[DFT-r2SCAN] S at the Σ9 (221)[1-10] symmetric tilt grain boundary in fcc Cu, substituting on the most open Cu site, one solute atom per 0.77 nm² (remark: this method missed its lab check): segregation energy ΔE_seg from a bulk Cu substitutional site (negative if bound) = -0.57 eV